Calculated properties

With r2SCAN+rVV10//rev-vdW-DF2, we obtain for the reaction Mo(cyclo[C(CHCH3)CHCHCHCHCH])(PhEt)* → Mo(PhEt)* + cyclo[C(CHCH3)CHCHCHCHCH]* on Mo(111) (PhEt: ethylbenzene) (remark: this method puts whole depositions too far uphill) a reaction energy (each species adsorbed separately) of -0.33 eV.